DFT results

Calculations on Al5As2PSe3 (space group No. 25) with r2SCAN yield a ΔHf of -0.8 eV/atom.
With r2SCAN, we obtain for CaPt3Si2 (space group No. 12) a number of 5d electrons per platinum atom in filled states of 9.1, a centroid of the occupied Pt 5d PDOS (EF = 0) of -4.05 eV, a number of 3p electrons per silicon atom in filled states of 3.0 and a centroid of the occupied Si 3p PDOS (EF = 0) of -4.51 eV.
Calculations on LaPtGe3 (space group No. 10) with r2SCAN yield an interband ε2 averaged over 800–2500 nm of 29.
Calculations on V3OF11 (space group No. 4) with r2SCAN+U+rVV10 yield an in-plane me* of 13 m₀, an electron DOS mass mde of 17 m₀, a 300 K effective density of conduction-band states NC of 1.8e+21 cm⁻³, a gap to the next-higher conduction band in the same spin channel of 0.02 eV, a hole effective mass of 8.3 m₀ and an in-plane effective mass of holes of 5.5 m₀.
Calculations on Ca3Ti5O12 (space group No. 15) with r2SCAN+U yield a K0 of 123 GPa.
Calculations on Ba14Ir3Au6 (space group No. 156) with r2SCAN yield an average Bader volume of Ba of 34.0 Å³, an average Bader volume of Ir of 44.3 Å³ and an average Bader volume of Au of 46.9 Å³.
With r2SCAN, we obtain for VCo3In2 (space group No. 123) an average Bader volume of V of 10.1 Å³, an average Bader volume of Co of 13.8 Å³ and an average Bader volume of In of 16.4 Å³.
Calculations on Na2Tl3RhF9 (space group P-3m1) with r2SCAN shifted to the HSE06 gap yield a calculated absorption onset energy minus bandgap of 0.04 eV, a direct absorption onset at α = 10 μm⁻¹ of 0.84 eV, an α at 589 nm (direct transitions only) of 0.94 per μm and a limiting efficiency of a 0.5-micrometre-thick solar cell based on the direct absorption spectrum of 20.8 %.
With r2SCAN+rVV10, we obtain for RbAgScCl6 (space group C2) an average Bader volume of Rb of 28.8 Å³, an average Bader volume of Ag of 17.0 Å³, an average Bader volume of Sc of 9.7 Å³ and an average Bader volume of Cl of 32.9 Å³.
Calculations on Sc3AuC (space group No. 140) with r2SCAN yield a plasma energy ħω_p of 2.35 eV, a vF,rms of 2.10 ×10⁵ m/s, a ρλ of 23.5 ×10⁻¹⁶ Ω m², a lowest Drude plasma frequency of 2.14 eV, a maximum plasma energy ħω_p of 2.44 eV and a ρλ along the most favorable axis of 21.6 ×10⁻¹⁶ Ω m².
Calculations on Na4TlCl5 (space group No. 71) with r2SCAN+rVV10 yield an electron DOS mass mde of 2.0 m₀, a 300 K effective density of conduction-band states NC of 6.9e+19 cm⁻³, a gap to the next-higher conduction band of 1.37 eV, a hole effective mass of 0.70 m₀, a valence-band density-of-states effective mass of 5.2 m₀ and an effective DOS Nv (T = 300 K) of 2.9e+20 cm⁻³.
Calculations on Nb2RhZn (space group P4/mmm) with r2SCAN yield a Bader partial charge averaged over Nb sites of 0.75 e, a Bader partial charge averaged over Rh sites of -1.18 e and a Bader partial charge averaged over Zn sites of -0.33 e.